With DFT (r2SCAN), we obtain for a (10-17)-oriented surface of rhombohedral NaScSe2 (R-3m) an E_surf of 0.47 J/m².

With r2SCAN+rVV10, we obtain for a (301)-oriented surface of tetragonal KInTe2 (I4/mcm) an E_surf of 0.38 J/m².

Calculations on a (11-21)-oriented surface of hexagonal HfNiAl (P-62m) (spin-paired calculation) with DFT (r2SCAN) yield an E_surf of 2.09 J/m².

With DFT (r2SCAN), we obtain for a (110)-oriented surface of tetragonal Ca5Ac2 (I4/mmm) an E_surf of 0.55 J/m².

Calculations on a (10-13)-oriented surface of hexagonal Sc2Al (P63/mmc) with DFT (r2SCAN) yield an E_surf of 1.49 J/m².

Calculations on a (10-10)-oriented surface of trigonal NaNb6Se8 (P-3) with DFT (r2SCAN) yield an E_surf of 0.69 J/m².

With r2SCAN+rVV10, we obtain for the (101) surface of As16S17 (P2) an E_surf of 0.17 J/m².

Calculations on a (103)-oriented surface of tetragonal In2TeS2 (I41md) with r2SCAN+rVV10 yield an E_surf of 0.61 J/m².